BEEF-vdW run on Cd3In2O6 (R3m) finished: atomic volume = 15.9 Å³ per atom